Simulation summary

With HSE06 hybrid DFT, we obtain for the F_O-F_O complex in hafnium(IV) oxide in Pca21 (charge +1, spin 1/2, on the O site with 3 Hf at a mean 2.10 Å and the O site with 3 Hf at a mean 2.10 Å, about C1 symmetry, nucleus: Hf with 7 O at 2.04 to 2.27 Å, 5.8 Å from the atom with the most spin) (remark: hardly checked against measurements for such a metal; this charge is never the stable one; the electron may be partly the host's own; the orbital term is left out, and may be large; the isotropic part lacks core polarization) a smallest-magnitude principal value of the ¹⁷⁷Hf hyperfine tensor of 13.6 MHz, a hafnium-177 hyperfine interaction tensor eigenvalue with the middle absolute value of 13.9 MHz and a largest-magnitude principal value of the ¹⁷⁷Hf hyperfine tensor of 15.0 MHz.